Q: What does DFT (r2SCAN) give for CaLa₂Rh (space group #166)?
A: The wavelength of the reflectance dip is 460 nm and the reflectance at the dip is 41 %.

Q: What does DFT (r2SCAN) give for In₂Pd₃S₂ (space group #166)?
A: The wavelength of the reflectance dip is 390 nm and the reflectance at the dip is 33 %.

Q: What does DFT (r2SCAN) give for Ir₃MgTa₂ (space group #123)?
A: The wavelength of the reflectance dip is 600 nm and the reflectance at the dip is 50 %.

Q: What does DFT (r2SCAN) give for Ga₂Pu (space group #191)?
A: The wavelength of the reflectance dip is 530 nm and the reflectance at the dip is 38 %.

Task: estimate the DFT (r2SCAN) result for FeGaIr₂ (space group #123).
Answer: wavelength of the reflectance dip 660 nm and reflectance at the dip 49 %

Task: estimate the DFT (r2SCAN) result for UHfN2 (space group R-3m).
Answer: wavelength of the reflectance dip 440 nm and reflectance at the dip 29 %

Q: What does r²SCAN+rVV10 give for GaSeSn (space group #166)?
A: The wavelength of the reflectance dip is 460 nm and the reflectance at the dip is 30 %.

Task: estimate the DFT (r2SCAN) result for Ga₈Rh₃Tb₃ (space group #71).
Answer: wavelength of the reflectance dip 480 nm and reflectance at the dip 49 %

Q: What does DFT (r2SCAN) give for CaSc2Pd4Ga (space group R-3m)?
A: The wavelength of the reflectance dip is 400 nm and the reflectance at the dip is 35 %.

Q: What does r²SCAN+rVV10 give for BaCuSb2 (space group Cmcm)?
A: The wavelength of the reflectance dip is 520 nm and the reflectance at the dip is 40 %.

Task: estimate the DFT (r2SCAN) result for As₄Ca₂NiPt₃ (space group #115).
Answer: wavelength of the reflectance dip 460 nm and reflectance at the dip 35 %

Task: estimate the DFT (r2SCAN) result for BaIrZn2Ge (space group P4/mmm).
Answer: wavelength of the reflectance dip 620 nm and reflectance at the dip 36 %

Q: What does DFT (r2SCAN) give for GaGeLaPd₂ (space group #129)?
A: The wavelength of the reflectance dip is 400 nm and the reflectance at the dip is 33 %.

Q: What does DFT (r2SCAN) give for InPd₂Zr (space group #194)?
A: The wavelength of the reflectance dip is 750 nm and the reflectance at the dip is 28 %.

Q: What does DFT (r2SCAN) give for Ga₃RhSc₃Sn₂ (space group #189)?
A: The wavelength of the reflectance dip is 570 nm and the reflectance at the dip is 47 %.

Q: What does r²SCAN+rVV10 give for N₃Y₄ (space group #166)?
A: The wavelength of the reflectance dip is 450 nm and the reflectance at the dip is 11 %.

Task: estimate the r²SCAN+rVV10 result for BaLa₄Sb₅ (space group #71).
Answer: wavelength of the reflectance dip 540 nm and reflectance at the dip 29 %

Q: What does DFT (r2SCAN) give for AuSc₂Sn (space group #139)?
A: The wavelength of the reflectance dip is 610 nm and the reflectance at the dip is 35 %.

Q: What does DFT (r2SCAN) give for BaAu2Si2 (space group I4/mmm)?
A: The wavelength of the reflectance dip is 630 nm and the reflectance at the dip is 42 %.

Task: estimate the DFT (r2SCAN) result for Ca2Cu4AlGe3 (space group P-4m2).
Answer: wavelength of the reflectance dip 460 nm and reflectance at the dip 37 %

Task: estimate the DFT (r2SCAN) result for Al₃Pd₂Pt (space group #123).
Answer: wavelength of the reflectance dip 520 nm and reflectance at the dip 24 %

Task: estimate the DFT (r2SCAN) result for BGa₂Ru₂Sr (space group #123).
Answer: wavelength of the reflectance dip 740 nm and reflectance at the dip 34 %

Task: estimate the DFT (r2SCAN) result for YMg2Ir (space group Cmcm).
Answer: wavelength of the reflectance dip 470 nm and reflectance at the dip 47 %

Task: estimate the r²SCAN+rVV10 result for Ag₅Te₄Tl (space group #71).
Answer: wavelength of the reflectance dip 540 nm and reflectance at the dip 27 %